Calculations on the reaction O-H* + Ga(NEt2)3 → O-Ga(NEt2)2* + HNEt2 (first ligand exchange) on OH-terminated β-Ga2O3(010) with 5.8 terminal OH/nm² plus 5.8 bridging OH/nm² (A = 1.37 nm² per surface cell) with transition-state theory on HSE06-D3(BJ)//r2SCAN+rVV10 (remark: r2SCAN+rVV10 missed its lab check on barriers; the products lie above the transition state) yield a log10 of the rate constant of crossing the barrier in s⁻¹ (from the adsorbed state, 100 °C) of 10.9, a log10 of the rate constant of crossing the barrier in s⁻¹ (from the adsorbed state, 200 °C) of 11.2, a log10 of the rate constant of crossing the barrier in s⁻¹ (from the adsorbed state, 300 °C) of 11.4 and a log10 of the rate constant of crossing the barrier in s⁻¹ (from the adsorbed state, 400 °C) of 11.6.

Calculations on the reaction Ge2H6(g) + Cl* → GeH3* + GeH3Cl(g) (exchange with a surface group; the two bonds swap partners) at a surface Ge atom on chlorine-covered germanium (001) 2×1 surface (A = 2.56 nm² per surface cell) with rev-vdW-DF2//r2SCAN+rVV10 (remark: not checked against measurements; a higher saddle may lie on the way; the saddle covers only a later part of the step; the saddle covers only part of the step) yield a reverse barrier (from the adsorbed products) of 2.00 eV.

Calculations on interstitial hydrogen in amorphous indium gallium zinc oxide (In:Ga:Zn = 3:1:2) (independent structural model 2 with 168 atoms) with HSE06 (relaxed in HSE06) + transition-state theory with r2SCAN prefactors (remark: a learned potential made the glass; the activation energy is too high, to judge by measurements) yield an activation energy of the defect's diffusivity (charge +1, 100 to 400 °C) of 1.40 eV and a log10 of the diffusivity's Arrhenius prefactor in cm²/s (charge +1, 100 to 400 °C) of -1.4.

Calculations on one Ca atom on free-standing monolayer 1H-MoTe2 with one Mo vacancy with HSE06+rVV10 on r2SCAN+rVV10 geometries (remark: not checked against measurements; leaving the opening costs more) yield a barrier to pass through the sheet from its deepest site of 2.53 eV.

Calculations on an O atom (bonded to 1 Ga and 2 Zn; 3.43 Å from the defect) at interstitial H (charge +1; as a hydroxyl; nearest metals Zn at 2.5 Å, Zn at 2.6 Å, Zn at 2.6 Å, Zn at 2.7 Å and Zn at 2.7 Å) in amorphous Ga-Zn oxide (Ga:Zn = 1:5) with r2SCAN meta-GGA (remark: such values missed their lab check; a learned potential made the glass; includes a lasting rearrangement of the glass) yield a quadrupole coupling C_Q of ¹⁷O of 2.48 MHz and a field-gradient asymmetry η of 0.86.

With rev-vdW-DF2, we obtain for CoCp2 adsorbed on θ-TaN(0001), with a full layer of NH in the places of the next N (molecular adsorption, coverage 1.12 nm⁻²) (remark: not checked against measurements; an idealized termination) an adsorption energy (negative if bound) of -0.51 eV.

With DFT (PBEsol), we obtain for randomly placed Mg atoms on Si sites in NiSi [Pnma] (3.1 per 100 lattice sites, or 6% of the Si sites) a typical distance from Mg to the nearest Mg of 4.49 Å, a typical distance from Mg to the nearest Si of 2.72 Å, a typical distance from Mg to the nearest Ni of 2.44 Å, a typical distance from Si to the nearest Si of 2.64 Å, a typical distance from Si to the nearest Ni of 2.27 Å and a typical distance from Ni to the nearest Ni of 2.63 Å.

Calculations on Zr on Si's site in Pd2Si [P-62m] (the lowest of the inequivalent sites) with RPBE on r2SCAN geometries (remark: not checked against measurements) yield a solution energy (against bulk Zr and bulk Si) of 0.43 eV.

With LAK + Landauer transport, we obtain for Co substituting for Cu at the Σ5 (310)[001] symmetric tilt grain boundary in θ-CuAl2 (solute concentration per unit boundary area: 1.1 nm⁻²) (remark: the same calculation in r2SCAN missed its lab check on pure metals' clean boundaries; may include another fault beside the boundary; may not be converged) a specific resistance added to the clean boundary's of 0.048 fΩ m², a specific resistance of 0.572 fΩ m², a mean electron reflection probability of 34.2 % and a Landauer conductance per area of 0.5983 ×10¹⁵ S/m².

Calculations on one CO2 molecule in amorphous GeS2 (at one cell's bottleneck, centred 2.53 Å from the nearest atom of the undisturbed glass, closest contact O to S 2.82 Å) with transition-state theory on r2SCAN+rVV10 (remark: not checked against measurements; a learned potential made the glass; uncertain by an order of magnitude or more; a real film may be far more permeable) yield a log10 of the permeability in mol/(m s Pa) (that cell's, dilute gas, 200 °C) of -18.8 and a log10 of the permeability in mol/(m s Pa) (that cell's, dilute gas, 400 °C) of -17.7.

Calculations on B on Ga's site next to Mn on Ga's site in wurtzite GaN [P63mc] (charge +2, spin 1, about Cs symmetry, nucleus: Ga with 4 N at 1.93 to 2.02 Å, 3.2 Å from the atom with the most spin, mean of 2 alike) with HSE06 hybrid DFT (remark: the isotropic part lacks core polarization) yield an isotropic ⁶⁹Ga hyperfine coupling a of 20.5 MHz and an axial ⁶⁹Ga hyperfine coupling b (A∥ = a + 2b) of 1.51 MHz.

With HSE06 hybrid DFT, we obtain for near-interfacial V_O defect with one S atom added, a-HfO2 on a-In2O3 (5.4 Å into the a-HfO2 from interface 1) (remark: one site in one model) a net spin moment (charge state +3) of 1 μB, a length of the S atom's shortest bond, to O (charge state +3) of 1.567 Å, an intrinsic atomic orbital (IAO) charge of the S atom (charge state +3) of 0.47 e and a largest Hirshfeld spin of one atom, on S (charge state +3) of 0.61 μB.

With ωB97M-V/SMD//B3LYP-D4, we obtain for the aqueous-phase hydrolysis of the Si-O linkage by water in the SiH2(GeH3)-OH cluster representing SiGe (+3 explicit H2O, pure H2O, associative) (remark: this method missed its lab check) an electronic energy of the reactant complex relative to the separated reactants of -30.7 kJ/mol, an electronic energy of the first transition state relative to the separated reactants (Si-O forms and 2 H transfers) of 45.0 kJ/mol, an electronic energy of the intermediate relative to the separated reactants (adduct) of 39.6 kJ/mol, an electronic energy of the second transition state relative to the separated reactants (Si-O breaks and 2 H transfers) of 45.2 kJ/mol and an electronic energy of the product complex relative to the separated reactants of -30.5 kJ/mol.

Calculations on polar orthorhombic (Pca2_1) HfO2, Al on 3.12% of cation sites, Y on 3.12% of cation sites, compensating O vacancies on 1.56% of O sites (stress-free, one Hf30AlYO63 SQS, monodomain, 1 = long axis, 3 = polarization direction with fluorite as the nonpolar reference) with r2SCAN meta-GGA (remark: not checked against measurements) yield a piezoelectric constant e33 of -1.33 C/m², a piezoelectric constant e31 of -1.98 C/m², a piezoelectric constant e32 of -1.40 C/m², a piezoelectric constant e15 of -0.30 C/m² and a piezoelectric constant e24 of 0.64 C/m².

Calculations on heavily iodine-doped β-Ga2O3 (C2/m) with dopants occupying 5.56% of the oxygen sites (3.2×10²¹ atoms/cm³) (supercell with periodic neutral dopants, site neighbouring 3 Ga with 1 at tetrahedral sites, lattice constants from r2SCAN for the undoped host, no spin-orbit) with r2SCAN meta-GGA (remark: the same calculation in HSE06 missed its lab check; the mass is rough, as the band is strongly mixed) yield an optical effective mass of the electrons of 0.660 m_e and a unscreened plasma energy of 2.57 eV.

With HSE06-D3(BJ)//r2SCAN+rVV10, we obtain for the reaction MnBr* + Cl* → Mn vacancy + MnClBr(g) at a top Mn atom (originally bonded to 5 Cl) on (10-14) surface of MnCl2 (surface area of 1.58 nm² per cell) (remark: not checked against measurements) a desorption energy of the etch product of 3.06 eV.

Calculations on the gas-phase ligand exchange Rh(EtCp)(cod) + AlH3 → RhH(cod) + AlH2(EtCp) (cod: 1,5-cyclooctadiene) with ωB97X-D3(BJ) yield a Rh-C distance (reacting bond in the first reactant) of 2.21 Å, a Rh-C Mayer bond order (reacting bond in the first reactant) of 1.80, a Hirshfeld charge on the Rh in the first reactant of 0.35 e, a Al-H distance (reacting bond in the second reactant) of 1.59 Å, a Al-H Mayer bond order (reacting bond in the second reactant) of 0.95 and a Hirshfeld charge on the Al in the second reactant of 0.49 e.

Calculations on the exchange reaction AlH2F(g) + SiH4(g) → AlH3(g) + SiH3F(g) with transition-state theory with Eckart tunneling on ωB97M-V//ωB97X-D3(BJ) (remark: not checked against measurements) yield a log10 of the reaction probability per collision (100 °C, high-pressure limit) of -11.3, a log10 of the reaction probability per collision (200 °C, high-pressure limit) of -9.7, a log10 of the reaction probability per collision (300 °C, high-pressure limit) of -8.6 and a log10 of the reaction probability per collision (400 °C, high-pressure limit) of -7.8.

Calculations on an O atom (neighbours Ga at 1.83 Å (which has 4 O), Zn at 1.86 Å (4 O), Zn at 1.95 Å (4 O)) in amorphous ternary oxide containing gallium and zinc in a mole ratio of 2 to 1 (pristine, quenched model 6, 1 eV broadening, energies calibrated against the measured ZnO peak) with LAK with a full core hole on r2SCAN geometries (remark: not checked against measurements; a learned potential made the glass) yield a peak cross-section of the O K-edge absorption (1st of 3 peaks) of 0.76 Mb, a peak cross-section of the O K-edge absorption (2nd of 3 peaks) of 0.92 Mb and a peak cross-section of the O K-edge absorption (3rd of 3 peaks) of 0.94 Mb.

With r2SCAN meta-GGA, we obtain for an O atom (bonded to 2 In and 2 Zn; 3.02 Å from the defect) at interstitial H (charge +1; as a hydroxyl; nearest metals Zn at 2.4 Å, In at 2.5 Å, Zn at 2.7 Å, In at 2.7 Å and Ga at 3.0 Å) in amorphous In-Ga-Zn oxide (In:Ga:Zn = 2:1:3) (remark: not checked against measurements; a learned potential made the glass; includes a lasting rearrangement of the glass; without the cell's charged background, about 0.2 eV higher per unit of positive charge; with the core hole its sign may differ) an initial-state O 1s binding-energy shift (relative to its element's mean in the defect-free film) of 0.17 eV and an initial-state O 1s binding-energy shift (relative to the same atom without the defect) of 0.01 eV.

With rev-vdW-DF2, we obtain for Ti(C6H6)2 on the Si-terminated (111) facet of TiSi2 (C54 structure) after preadsorption of 3.9 N(CH3)2 per nm² (in-plane cell area 1.82 nm²) a net Bader charge on the adsorbate of -0.01 e, a work function change on adsorption of 0.00 eV and a highest harmonic wavenumber of the adsorbate of 3127 cm-1.

With G0W0@ωB97X-D3(BJ)//ωB97X-D3(BJ), we obtain for gaseous Rh(chd) (name: (1,3-cyclohexadiene)rhodium) (remark: not checked against measurements) a binding energy of occupied level 7 (counted from the highest, with levels of like energy grouped) of 8.3 eV, a binding energy of occupied level 8 (counted from the highest, with levels of like energy grouped) of 9.0 eV, a binding energy of occupied level 9 (counted from the highest, with levels of like energy grouped) of 9.8 eV, a binding energy of occupied level 10 (counted from the highest, with levels of like energy grouped) of 11.1 eV, a binding energy of occupied level 11 (counted from the highest, with levels of like energy grouped) of 11.8 eV and a binding energy of occupied level 12 (counted from the highest, with levels of like energy grouped) of 11.8 eV.

Calculations on an ordered monolayer of the phosphonic acid C11H23O3P (R-PO(OH)2 → RPO3H* + H*, R = undec-10-enyl, H* on a surface anion) on pristine (101) face of TiO2 in the anatase structure with optB88-vdW on rev-vdW-DF2 geometries (remark: not checked against measurements; a small difference, which magnifies errors; at one density or more, protons moved, so the layer isn't quite the equation's product) yield a reaction energy per added molecule (on going from 3.45 to 5.17 per nm², negative if favourable) of -2.6 eV.

With harmonic transition-state theory on r2SCAN+rVV10//rev-vdW-DF2, we obtain for the reaction Al(CH3)3* → Al(CH3)2* + CH3* on Ru(10-15) precovered with 7.4 CH3 per nm² (1.35 nm² cell) (remark: the same calculation in rev-vdW-DF2 missed its lab check on clean surfaces' barriers; a bond is so stretched that an adsorbate may be little more than its pieces; the layer rearranges into a higher form than its reference, and a lower one may exist; an adsorbed state may be short-lived; may be too fast, as any rise to the separated fragments isn't counted) a log10 of the forward rate constant in s⁻¹ (200 °C) of 9.1, a log10 of the forward rate constant in s⁻¹ (300 °C) of 9.8 and a log10 of the forward rate constant in s⁻¹ (400 °C) of 10.2.